Within r²SCAN+SOC, ZrTiTa2Mo6 (space group Amm2) (-0.5% biaxial strain in the (001) plane) is found to have an average DOS within approximately ±0.2 eV of the Fermi level of 0.825 states/eV per atom. Within TM, tetragonal ordered W0.75Mo0.25 (space group P4/mmm, tetragonal) is found to have an average DOS within approximately ±0.2 eV of the Fermi level of 0.500 states/eV per atom and a Fermi-surface average of vF of 6.137 10⁵ m/s. alpha-AuTi3 was studied in r²SCAN+SOC, where its average DOS within approximately ±0.2 eV of the Fermi level equals 1.476 states/eV per atom. Within LDA, Hf3S (space group R-3c) is found to have an average DOS within approximately ±0.2 eV of the Fermi level of 0.671 states/eV per atom.